| Formula | System | Theory | Remark | Energy change from the stoichiometric interface (relative to O2 and F2 at 0 K, uncorrected) [eV per O replaced] |
|---|---|---|---|---|
| MFM capacitor at V = 0 (film: Pca21 Hf0.5Zr0.5O2 (001), both electrodes: TaN (111) with Ta termination) | 8 cation planes thick, ordered alloy, rock-salt TaN strained to fit the film, abrupt single-domain model, polarization counted from cubic fluorite, with 1/2 O removed and 1/2 F added for each outermost cation at its top interface, polarized away from the top interface | PBEsol with a finer k-mesh on r2SCAN+rVV10 geometries | not checked against measurements; an electrode reconstructed in the reference capacitor; includes any change in the interface's reconstruction | 0.79 |
| ferroelectric Pca2_1 ZrO2(001) film sandwiched between Mo(110) electrodes under short-circuit conditions | film of 8 cation layers, bcc Mo adopting the film's in-plane lattice, abrupt interfaces, one polarization domain, polarization with cubic fluorite as the zero, top-interface outermost cations each with 1/2 O less and 1/2 F more, P oriented toward the top interface | r2SCAN+rVV10 | not checked against measurements; includes any change in the interface's reconstruction | 0.03 |